Calculated properties

Task: estimate the r2SCAN+rVV10 result for Hg2Ni3PdS6 (P-3m1).
Answer: energy of formation -0.39 eV/atom